With GGA-PBEsol, we obtain for a (100) film of YNi2Sb2 (about 9 Å thick (on the ordered crystal's own axes), with Fe for the outermost Ni) a WF of 4.21 eV.
With r2SCAN+rVV10, we obtain for an As_Se center (site 4 of 6) in triclinic O1 Se3 Te1 in #1 (1 out of 18) a substitution energy E_sub of 1.23 eV.
With optB86b-vdW, we obtain for a (010)-oriented surface of orthorhombic Al3 Cu2 Hf1 Ni1 Sc2 in #38 (17.9 Å slab) a density of states within about 0.2 eV of the Fermi energy of 0.641 states/eV per atom.
With HSE, we obtain for a neutral V_La center in tetragonal Al1 Fe1 La2 O6 in #87 (simulation box of 40 atoms) (remark: not the ground state; doubtful) a calculated largest gap near EF of 1.572 eV.